DFT results

Calculations on Sn on Cd2SeTe(001) with r2SCAN meta-GGA yield an interface energy per unit area of 0.41 J/m².
With r2SCAN meta-GGA, we obtain for Nb3Rh on diamond(001) an interface energy per unit area of 3.54 J/m².
Calculations on an IrO₂ contact on AlP(001) with r2SCAN meta-GGA yield an interface energy per unit area of -4.19 J/m².
Calculations on a MgY contact on BeTe(001) with r2SCAN meta-GGA yield an interface energy per unit area of -1.29 J/m².